Calculated properties

Compound & Symmetry & Case & Functional & Remark & Result \\
\hline
monoclinic ZrO2 & P21/c & N on O's site next to Y on Zr's site, charge +1, spin 1/2, on the O site with 3 Zr at a mean 2.09 Å, about C1 symmetry, nucleus: Zr with 7 O at 2.04 to 2.30 Å, 3.14 Å from the atom with the most spin & r2SCAN on HSE06 geometries & - & C$_{Q}$(⁹¹Zr) -35.7 MHz; spin density integrated over the atom's Voronoi cell 0.012 electrons \\
HZO & Pc & silicon incorporated on the hafnium sublattice adjacent to interstitial hydrogen, polar orthorhombic phase, Hf and Zr in alternate (001) planes, charge 0, spin 1/2, about C1 symmetry, nucleus: Zr with 7 O at 2.09 to 2.31 Å, 3.3 Å from the atom with the most spin & DD-PBE0 on HSE06 geometries & this charge is never the stable one & C$_{Q}$(⁹¹Zr) 18.8 MHz; spin density integrated over the atom's Voronoi cell 0.005 electrons \\
zircon (ZrSiO$_{4}$) & - & aluminum incorporated on the silicon sublattice, charge +1, spin 1, about C2 symmetry, nucleus: Zr with 8 O at 2.06 to 2.30 Å, 2.22 Å from the atom with the most spin, mean of 2 alike & PBEsol on HSE06 geometries & a lower, rearranged state exists; not a gapped ground state in this method; the sign means little, as η is near 1 & C$_{Q}$(⁹¹Zr) -20.0 MHz \\
hafnia & Pca2$_{1}$ & tantalum incorporated on the hafnium sublattice adjacent to zirconium incorporated on the hafnium sublattice, charge 0, spin 1/2, about C1 symmetry, nucleus: Zr with 7 O at 2.04 to 2.28 Å, part of the defect, 3.77 Å from the atom with the most spin & DD-PBE0 on HSE06 geometries & not checked against measurements; the electron may be partly the host's own & C$_{Q}$(⁹¹Zr) 18.5 MHz \\
sapphire (aluminum oxide) & - & carbon incorporated on the aluminum sublattice adjacent to zirconium incorporated on the aluminum sublattice, charge -1, spin 1/2, about C1 symmetry, nucleus: Zr with 7 O at 1.91 to 2.82 Å and 1 C at 2.24 Å, part of the defect, 2.24 Å from the atom with the most spin & DD-PBE0 on HSE06 geometries & this charge is never the stable one & C$_{Q}$(⁹¹Zr) -64.4 MHz; spin density integrated over the atom's Voronoi cell 0.078 electrons \\